When gaseous AlCl2(SMe) (name: dichloro(methanethiolato)aluminium) is calculated with binary-encounter-Bethe (BEB) theory on G0W0 levels//ωB97X-D3(BJ) (remark: not checked against measurements), the total electron-impact ionization cross section at 10 eV is 0.0100 Å², the total electron-impact ionization cross section at 12 eV is 0.472 Å², the total electron-impact ionization cross section at 15 eV is 2.51 Å², the total electron-impact ionization cross section at 20 eV is 6.62 Å², the total electron-impact ionization cross section at 30 eV is 12.0 Å² and the total electron-impact ionization cross section at 50 eV is 15.8 Å².
When a Cu$_\text{i}$ center in monoclinic hafnium oxide (defect charge of +1) is calculated with GGA-PBEsol, the separation between copper and its 4th closest neighboring oxygen atom is 2.42 Å, the bond-stretching force constant k between Cu and its 4th closest O atom is 0.4 eV/Å², the separation between copper and its 5th closest neighboring oxygen atom is 2.50 Å, the bond-stretching force constant k between Cu and its 5th closest O atom is -0.4 eV/Å², the shortest Cu–Hf interatomic distance is 2.57 Å and the radial force constant of the shortest Cu–Hf pair is 5.4 eV/Å².
We ran r²SCAN on Cl trapped at a vacancy of O in RuO2 in P42/mnm (Cl next to 3 Ru and 5 O, including the vacancy's formation, Cl taken from Cl2 gas, removed O referred to the pure element) (remark: not checked against measurements; run without spin, though r2SCAN would give the crystal moments) and found that its solution energy E$_{sol}$ excluding zero-point energy is 2.73 eV and its heat of solution with zero-point correction is 2.78 eV.
When vacancy-mediated vanadium diffusion in orthorhombic rhodium silicide in No. 62 (Rh-site species + V_Rh pair, cell setting with b < a < c) is calculated with PBEsol on r2SCAN geometries (remark: the same calculation in r2SCAN missed its lab check; an upper bound), the activation energy of diffusion at a fixed vacancy concentration is 2.74 eV.
We ran harmonic transition-state theory on RPBE//rev-vdW-DF2 on the reaction Co(PF3)4* → Co(PF3)3* + PF3* on Co(0001) and found that its log10 of the forward rate constant in s⁻¹ at 200 °C is 5.1, its log10 of the forward rate constant in s⁻¹ at 300 °C is 6.5 and its log10 of the forward rate constant in s⁻¹ at 400 °C is 7.5.
We ran r²SCAN on a vanadium dopant on a Hf site in zircon-type hafnium silicate (total spin moment of 1 μB in the 0 charge state and 2 μB in the -1 charge state) (remark: the carrier changes its orbital on the way; such barriers missed their lab check, and real ones can be far lower) and found that its nonradiative electron capture barrier in the Marcus approximation, charge state 0 before capture is 1.64 eV and its activation barrier for capture of a hole at charge -1, Marcus model is 0.24 eV.
When the reaction HfCp2Cl2* → Hf(cyclo[CCHCHCHCH])CpCl2* + H* on Hf/N-terminated HfN(100) is calculated with r2SCAN+rVV10//rev-vdW-DF2 (remark: this method puts whole depositions too far uphill), the reaction energy with each species adsorbed separately is -2.08 eV.
We ran ωB97M-V/C-PCM//B3LYP-D4 on the aqueous cleavage of the Si-Si bond of SiF-Si at a corner of a ten-atom cage cut from silicon and capped with H, as on a (111) face (a cluster model of silicon) by F⁻ with NH4⁺ (associative mechanism, 3 additional explicit waters, preformed etchant complex at 1 mol/L) (remark: this method missed its lab check; the change with temperature is unreliable; B3LYP-D4 and ωB97M-V disagree, so the saddle may be misplaced) and found that its log10 k (Eyring, per bond, k in s⁻¹, 80 °C, 1 M preassociated etchant) is 0.0.